Simulation summary

Q: What does DFT-r2SCAN give for cubic Ga4Fe3Ge3 (Im-3m)?
A: The E_form is 0.14 eV per atom.

Task: estimate the DFT-HSE06 result for Zn4O2NF (Cmcm).
Answer: theoretical energy gap 2.28 eV

Q: What does DFT-r2SCAN give for cubic Mo2ZrO5 (Pm-3n)?
A: The density is 6.24 g cm⁻³, the signed distance to the hull of all other phases (positive above) is 160 meV per atom, the atomisation energy per atom is 6.32 eV per atom and the electronic DOS g(EF) is 0.30 per eV per atom.

Q: What does DFT-r2SCAN give for monoclinic Ag5Nb3 (C2/m)?
A: The atomic volume is 17.6 Å^3/atom.

Q: What does DFT-r2SCAN give for a (211) slab of cubic Ir3RhZn2S8 (P-43m) (remark: perhaps lowered by a distortion)?
A: The specific surface energy is 1.26 J/m2.

Q: What does DFT-r2SCAN give for hexagonal In2MgSr2N4 (P-6m2)?
A: The atomic volume is 15.9 Å^3/atom.

Task: estimate the DFT-r2SCAN result for the (210) surface of Ti2Pd2In (P4/mbm).
Answer: specific surface energy 1.65 J/m2

Q: What does RPBE give for NaCdAs (P4/nmm) (compare: structure)?
A: The bandgap computed using the RPBE functional is 0.00 eV.

Q: What does DFT-r2SCAN give for trigonal Mo3N4 (P-31m) (remark: the magnetic order is undecided)?
A: The maximum atomic magnetic moment μ_max is 0.52 μB, the spontaneous magnetization is 0.04 T, the spin polarization ratio at the Fermi energy (absolute value) is 59 % and the E(lowest non-FM order) − E(FM) is 0.9 meV per magnetic atom.

Q: What does DFT-r2SCAN give for a (110) slab of orthorhombic Hg2PbF6 (Immm)?
A: The ionization potential is 7.21 eV.

Q: What does r²SCAN+U give for rhombohedral Mn3Ca2F10 (R-3m)?
A: The modulus of rigidity is 38 GPa and the Young's modulus E is 101 GPa.

Task: estimate the DFT-r2SCAN result for a (010) slab of orthorhombic MnYCaC2 (Pnma).
Answer: WF 3.60 eV

Task: estimate the DFT-r2SCAN result for monoclinic Ag6VBa (Pm).
Answer: atomic volume 21.1 Å^3/atom

Task: estimate the r²SCAN+rVV10 result for Ga3CrTe6 (P2/c) (remark: the magnetic order is undecided).
Answer: total magnetic moment per atom 0.30 μB/atom

Q: What does DFT-r2SCAN give for a (311) slab of cubic CoHgF6 (Fm-3m)?
A: The specific surface energy is 0.19 J/m2.

Q: What does r²SCAN+rVV10 give for triclinic LiAl(CO3)2·10H2O (P-1)?
A: The theoretical energy gap is 5.54 eV.

Q: What does DFT-r2SCAN give for Co5AlSi2 (R-3m)?
A: The maximum atomic magnetic moment μ_max is 1.83 μB, the spontaneous magnetization is 0.75 T, the spin polarization ratio at the Fermi energy (absolute value) is 47 % and the E(lowest non-FM order) − E(FM) is 35 meV per magnetic atom.

Q: What does DFT-r2SCAN give for rhombohedral RhAl3O6 (R3)?
A: The bulk modulus B0 is 251 GPa.

Task: estimate the r²SCAN+rVV10 result for orthorhombic Zr2Te5 (Pmma).
Answer: density 5.85 g cm⁻³, signed distance to the hull of all other phases (positive above) 93 meV per atom, atomisation energy per atom 4.33 eV per atom and electronic DOS g(EF) 0.04 per eV per atom

Task: estimate the DFT-r2SCAN result for Ta4N (Fddd) (no spin).
Answer: density 15.85 g cm⁻³, atomisation energy per atom 7.95 eV per atom and electronic DOS g(EF) 0.513 per eV per atom

Q: What does r²SCAN+rVV10 give for a (001) slab of orthorhombic PrK2Cl5 (Pnma)?
A: The specific surface energy is 0.33 J/m2.

Q: What does r²SCAN+rVV10 give for monoclinic GeSb2O7 (C2/c)?
A: The atomic volume is 10.7 Å^3/atom.

Task: estimate the r²SCAN+rVV10 result for a (110) slab of tetragonal AuAs3 (I-42d).
Answer: specific surface energy 0.47 J/m2

Task: estimate the r²SCAN+rVV10 result for orthorhombic AgS (Cmce).
Answer: atomic volume 20.6 Å^3/atom